Calculated properties

formula	symmetry	case	theory	remark	result
U3Pd2PtIn3	P-6	-	HSE06	doubtful: it includes the strain energy of another functional's geometry	mixing enthalpy with respect to P-62m UPdIn and P-62m UPtIn -18.17 meV/atom
monoclinic ordered Mg0.25Zn0.5Hg0.25S0.25Se0.75	#6	-	PBEsol	-	m_e* 0.08 m0
tetragonal ordered In0.8Al0.2P0.8As0.2 (100) surface	#119	t_film = 4.1 Å	HSE03	-	calculated bandgap energy 2.06 eV
Cu3Au-type TiPt3	-	substitutional Re on the Pt site, 1-in-24 replacement	vdW-DF3-opt1	-	mean density of states in a window of roughly ±0.4 eV centred on E_F 0.511 states/eV per atom
orthorhombic ordered Sr2Sn0.5Si0.5O4	#22	-	r²SCAN	-	Θ_D (elastic) 334.5 K
orthorhombic Mo1 Si1 V2	#40	neutral vacant Si site, cell size N_atoms = 32	r²SCAN	-	mean density of states in a window of roughly ±0.4 eV centred on E_F 0.880 states/eV per atom
Sc10Ge3Te3	P31m	-	vdW-DF3-opt1	-	mean density of states in a window of roughly ±0.4 eV centred on E_F 0.830 states/eV per atom
tetragonal B2 Fe1 Rh5 Ti2	#127	neutral Fe-on-Ti antisite defect, 40-atom supercell, elemental reference states	r2SCAN+rVV10	doubtful: it includes the strain energy of another functional's geometry	ΔE_f 1.75 eV